DFT results

| Formula | System | Theory | Remark | Decadic logarithm of the uptake rate ratio r(Co(0001))/r(SiO₂) at 150 °C |
|---|---|---|---|---|
| pristine Co(0001) compared to a-SiO₂ with a surface OH density of 4.1 per nm² | initial uptake of tricarbonyl(trimethylenemethane)ruthenium after the inhibitor ethanol (100 Pa; a layer with a one-molecule gap in each cell wherever it stays), 10 Pa precursor partial pressure | transition-state theory on rev-vdW-DF2//r2SCAN+rVV10 (no better than guessing on published processes) | this method missed its lab check on sticking probabilities; first steps on ideal surfaces, not a film's selectivity; one patch of a glass that a learned potential made; the reference surface relaxed to a lower form; the slab has a lower form; this approach missed its lab check on selectivity; uptake on Co(0001) is rough | -4.5 |